First-principles data

We ran rev-vdW-DF2 on atomic O adlayer on Al/Sc-terminated Al₃Sc(111) (1.16 nm² of surface per periodic cell) (remark: lies above a mixture of thinner and denser layers in rev-vdW-DF2) and found that its WF at 3.4 per nm² is 4.42 eV, its mean net charge per adsorbate from Bader analysis, coverage 3.4 per nm² is -1.66 e, its WF at 6.9 per nm² is 4.53 eV, its mean net charge per adsorbate from Bader analysis, coverage 6.9 per nm² is -1.67 e, its WF at 10.3 per nm² is 4.80 eV and its mean net charge per adsorbate from Bader analysis, coverage 10.3 per nm² is -1.65 e.

We ran r²SCAN+rVV10 on an isolated slab with 8 metal-atom layers built from bulk ferroelectric Pca21 Hf₀.₅Zr₀.₅O₂ in the (011) orientation (3 H₂O adsorbed per side and 1 H⁺ moved to the negative side from the positive side for every 37 Å², alternately stacked Hf and Zr planes, polar direction parallel to c) (remark: not checked against measurements) and found that its average metal–oxygen bond distance for O bonded to 3 cations at the negatively poled surface is 2.10 Å, its average Bader charge of O bonded to 3 cations at the negative polar face is -1.30 e, its mean bond distance of OH with 1 neighboring cation at the surface with negative polarization charge is 2.13 Å, its average Bader charge qB of OH attached to 1 cation on the negatively polarised face is -0.69 e, its mean distance from OH to its 2 neighboring cations at the surface with negative polarization charge is 2.22 Å and its mean net charge from Bader analysis of OH with 2 cation neighbours on the polarisation's negative face is -0.71 e.

When a Si atom (in F3Si; bonded to 3 F, and to O of the surface) of reacted SiF4 (split into F3Si (on Hf and O) and F (on Hf)) on bare, unpassivated (1̄11) surface of the monoclinic polymorph of HfO₂ (surface coverage 0.76 nm⁻²) is calculated with r²SCAN ΔSCF on r²SCAN+rVV10 geometries (remark: its lab check passed, but had no case like this; other products may be lower), the binding energy Eb of the silicon 2p3/2 level with respect to the vacuum level of the surface without adsorbates (calibrated to one measured line) is 109.70 eV.

We ran PBEsol on rescaled r²SCAN geometries on a free-standing [100] NW (diameter 0.81 nm) of ruthenium monosilicide [Pm3̄m] (Ru₆Si₆ per period, 12 atoms in total) (remark: this method missed its lab check on elements' work functions) and found that its Φ is 4.51 eV.